Simulation summary

| Formula | Space group | Functional | Remark | Formation energy [eV atom⁻¹] |
|---|---|---|---|---|
| Mg2Sc2Co | I4/mmm | LAK | doubtful: it relaxed to a cell whose proportions differ from the given one's by over 8% | -0.20 |
| ordered Mg₃Si₀.₅Ge₁.₅ | Cm | WC | doubtful: it includes the strain energy of another functional's geometry | -0.16 |